Calculations on AlNb2 in I4/mcm, no. 140 with PET-MAD-S 1.6 (machine-learned potential) yield an average volume per atom of 17.4 A^3/atom.
Calculations on FeMgF6 in R-3, no. 148 with r2SCAN yield a lowest zone-center optical phonon frequency (negative if imaginary) of -702.4 1/cm.
Calculations on AuSr2Sb in P4/mmm, no. 123 with PET-OMat-S (machine-learned potential) yield an incompressibility of 36 GPa.
With Stillinger-Weber (force field), we obtain for Hg5Se3Te2 in R3m, no. 160 a lowest zone-center optical phonon frequency (negative if imaginary) of 23.12 1/cm.
With MACE-MPA-0 (machine-learned potential), we obtain for AgPdO2 in Pmmm, no. 47 ((001) plane strained biaxially by -2%) (remark: without LO-TO splitting) an ω_max(Γ) of 484 1/cm.
With PET-OMat-S (machine-learned potential), we obtain for 3C-SiC in F-43m, no. 216 (+4.5% equibiaxial strain in (111), other strain components zero) an energy relative to the unstrained structure of 66.86 meV/atom and an average in-plane normal stress (+ tensile, − compressive) of 20.51 GPa.
With HSE06, we obtain for BiSn6Au3Sb2 in C2/m, no. 12 an average DOS within approximately ±0.4 eV of the Fermi level of 0.398 states/eV per atom and a formation energy referenced to the R-3m phases of AuSn2Sb and AuSn2Bi of 0.492 meV/atom.
With HSE06, we obtain for Al3RuIrMo3 in P3m1, no. 156 (remark: doubtful: it includes the strain energy of another functional's geometry) a formation energy from the elements of -0.37 eV per atom.
With PBEsol, we obtain for Cu2InAlS2Se2 in P1 a conduction-band effective mass of 0.10 mₑ.
With PET-OMAD-S (machine-learned potential), we obtain for Cd2SnPbPSb3 in P1 (remark: without LO-TO splitting) an ω_max(Γ) of 300 1/cm.
Calculations on In2CaO4 in Cmcm, no. 63 with OFR2 (remark: doubtful: it includes the strain energy of another functional's geometry) yield a formation energy from the elements of -2.12 eV per atom.
Calculations on ZnCuRhAu in F-43m, no. 216 with r2SCAN yield a formation energy from the elements of -0.21 eV per atom.
With PBEsol, we obtain for Al2AuAg in P4mm, no. 99 (remark: doubtful: the cell and its end members may not have kept one structure) a formation energy referenced to the P4/nmm phases of AuAl and AgAl of 6.473 meV/atom.
With OFR2, we obtain for PtMnTiHf in P4mm, no. 99 an average DOS within approximately ±0.2 eV of the Fermi level of 0.594 states/eV per atom and an average band velocity magnitude at EF of 3.968 10⁵ m/s.
Calculations on L12 SnPd3 in Pm-3m, no. 221 with HSE03 yield a computed VBM–CBM gap of 0.00 eV.
Calculations on Ca2Si in Fm-3m (+4.5% uniaxial strain along [001]) with r2SCAN yield an energy relative to the unstrained structure of 15.73 meV/atom and a uniaxial stress σ (positive in tension) of 3.673 GPa.
Calculations on RuSrTeO6 in P312, no. 149 with TPSSh yield an average volume per atom of 14.4 A^3/atom.
Calculations on RbCs3N6Br2 in P4, no. 75 with PBEsol yield an elastic constant C33 of 28.34 GPa, an elastic constant C44 of 7.09 GPa, a Poisson's ratio from the Hill-averaged bulk and shear moduli of 0.277, a polycrystalline longitudinal sound velocity of 2.680 km/s, an isotropic aggregate VS of 1.489 km/s and a θD^el of 166.8 K.
With r2SCAN, we obtain for Ni3MgS4 in P-43m, no. 215 an average volume per atom of 17.1 A^3/atom.
Calculations on 3R-MoS2 in R3m, no. 160 ((0001) plane strained biaxially by -2.4%) with HSE06+D3(BJ) yield a computed VBM–CBM gap of 1.59 eV.
Calculations on CuYS2 in P3m1, no. 156 with LDA yield a static relative permittivity of 15.2.
Calculations on AuTi2C in R-3m, no. 166 with WC (remark: doubtful: it includes the strain energy of another functional's geometry) yield a formation energy from the elements of -0.71 eV per atom.
With HSE06, we obtain for Mo2GaC in P-6m2 (remark: doubtful: it includes the strain energy of another functional's geometry) a formation energy from the elements of -0.06 eV per atom.
Calculations on Au2BaP4 in I4/mmm, no. 139 with LAK yield an average DOS within approximately ±0.2 eV of the Fermi level of 0.279 states/eV per atom.
With TPSS, we obtain for Cu4PtMg in F-43m, no. 216 a formation energy from the elements of -0.18 eV per atom.
Calculations on B2Al3N3P2 in R3m, no. 160 with BLYP (remark: doubtful: it includes the strain energy of another functional's geometry) yield a formation energy from the elements of -0.55 eV per atom.
Calculations on GaAlBP3 in Imm2 with r2SCAN yield a formation energy from the elements of -0.37 eV per atom.
Calculations on SnSi2 in I-4m2 (at 6 GPa) with r2SCAN yield a lattice parameter along the a axis of 4.010 angstrom, a c lattice constant of 17.12 angstrom, a density of 4.219 g/cc, a ⟨dNN⟩ of 2.434 angstrom, a shortest center-to-vertex distance in the Si coordination polyhedron of 2.358 angstrom and a first-shell Si bond distance (max.) of 2.521 angstrom.
Calculations on Ir3Ge in I4/mcm, no. 140 with HSE06 yield a θD^el of 370.8 K.
Calculations on Al4BiAsSb2 in R3m with r2SCAN+D3(BJ) yield a conduction-band effective mass of 0.10 mₑ.
Calculations on Bi2STeBr2 in P3m1, no. 156 (at the lattice parameters of Bi2STeCl2) with r2SCAN+D3(BJ) (remark: without LO-TO splitting) yield an ω_max(Γ) of 249 1/cm.
Calculations on PtSnZr2S8 in P3m1, no. 156 with TM yield a hole effective mass (harmonic mean over directions) of 1.996 mₑ.